Calculations on one impact of a neutral 50 eV Ar atom on H-terminated Si(100)-(2×1) (one H per dimer atom) (55° from the surface normal, b = 1.74 Å from H (1.4 Å above the top) and b = 0.54 Å from H (1.4 Å above the top), T_slab = 0 K, depth below the uppermost host atom, negative above) with r2SCAN molecular dynamics (remark: one trajectory, not a mean) yield a projectile nearest-neighbour distance after 0.8 fs of 3.00 Å, a projectile nearest-neighbour distance after 5 fs of 2.51 Å, a projectile nearest-neighbour distance after 9.2 fs of 2.12 Å, a projectile nearest-neighbour distance after 13.4 fs of 1.93 Å, a projectile nearest-neighbour distance after 17.6 fs of 2.00 Å and a projectile nearest-neighbour distance after 21.9 fs of 2.38 Å. Calculations on one impact of a neutral 35 eV Ar atom on clean Ru(0001) (impact along the surface normal, target point offset 0.1 Å from the highest Ru, initial lateral distances 0.10 Å to top Ru and 1.48 Å to subsurface Ru (2.0 Å deep), substrate temperature 0 K, depths referenced to the highest host atom, positive inward) with r2SCAN molecular dynamics (remark: one trajectory, not a mean) yield a projectile nearest-neighbour distance after 34.6 fs of 2.34 Å, a projectile nearest-neighbour distance after 44.6 fs of 3.30 Å, a projectile nearest-neighbour distance after 54.3 fs of 3.71 Å and a projectile nearest-neighbour distance after 63.9 fs of 4.18 Å.